Simulation summary

[transition-state theory on RPBE with PBEsol's prefactor] Ni/Rh(111) (single adatom, B step, triangular microfacet) (remark: the same calculation in r2SCAN+rVV10 missed its lab check on barriers): hopping rate per path for step descent at 25 °C = 16000 s⁻¹, hopping rate per path for step descent at 100 °C = 710000 s⁻¹, hopping rate per path for step descent at 250 °C = 5.2e+07 s⁻¹, hopping rate per path for step descent at 400 °C = 5.6e+08 s⁻¹
[transition-state theory on RPBE with r²SCAN+rVV10's prefactor] a single Cr adatom at a B step (with a triangular microfacet) of Au(111) (remark: the same calculation in r2SCAN+rVV10 missed its lab check on barriers): hopping rate per path for step descent at 25 °C = 2.7e+06 s⁻¹, hopping rate per path for step descent at 100 °C = 4.2e+07 s⁻¹, hopping rate per path for step descent at 250 °C = 9.6e+08 s⁻¹, hopping rate per path for step descent at 400 °C = 5.4e+09 s⁻¹
[transition-state theory on PBEsol] a single Sb adatom at an A step (with a square microfacet) of Pt(111) (remark: the same calculation in r2SCAN+rVV10 missed its lab check on barriers): hopping rate per path for step descent at 25 °C = 91 s⁻¹, hopping rate per path for step descent at 100 °C = 11000 s⁻¹, hopping rate per path for step descent at 250 °C = 2.6e+06 s⁻¹, hopping rate per path for step descent at 400 °C = 5.5e+07 s⁻¹
[transition-state theory on RPBE with PBEsol's prefactor] single indium adatom at an A-type step, with its square microfacet, on Hf(0001) (remark: the same calculation in r2SCAN+rVV10 missed its lab check on barriers; the program warned about an electronic state; the slab's magnetism may be an artefact): hopping rate per path for step descent at 25 °C = 2.6 s⁻¹, hopping rate per path for step descent at 100 °C = 630 s⁻¹, hopping rate per path for step descent at 250 °C = 330000 s⁻¹, hopping rate per path for step descent at 400 °C = 1e+07 s⁻¹